compound  symmetry  case  method  outer atoms move out from slab middle (Sb) [Å]
(20-1)-oriented Sb2AsSe2 surface  C2/m, No. 12  Sb termination above SbAsSe  r²SCAN+rVV10  -0.09